Task: estimate the DFT-PBEsol result for HfScMn4Al8 [P4/mmm].
Answer: speed of sound (shear waves, polycrystal) 3.869 km s⁻¹ and Debye temperature from elastic constants 520.9 K

Q: What does DFT-PBEsol give for HfZrIr3W [R3m]?
A: The speed of sound (shear waves, polycrystal) is 2.687 km s⁻¹ and the Debye temperature from elastic constants is 349.0 K.